| Compound | Symmetry | Case | Functional | Remark | Average inverse relaxation time for phonon-defect scattering at 2 THz (mass term only) [ns⁻¹] | Average inverse relaxation time for phonon-defect scattering at 3 THz (mass term only) [ns⁻¹] | Average inverse relaxation time for phonon-defect scattering at 4 THz (mass term only) [ns⁻¹] | Average inverse relaxation time for phonon-defect scattering at 6 THz (mass term only) [ns⁻¹] | Average inverse relaxation time for phonon-defect scattering at 8 THz (mass term only) [ns⁻¹] | Average inverse relaxation time for phonon-defect scattering at 12 THz (mass term only) [ns⁻¹] |
|---|---|---|---|---|---|---|---|---|---|---|
| 3C-SiC | F-43m | Be on C's site, charge +4, Be relaxed off the site, like an interstitial beside a vacancy, no free-carrier scattering, 1e20 defects/cm³ | r2SCAN + T-matrix and Boltzmann transport | this method missed its lab check on dopants that give free carriers | 0.00073 | 0.0038 | 0.012 | 0.069 | 0.28 | 0.49 |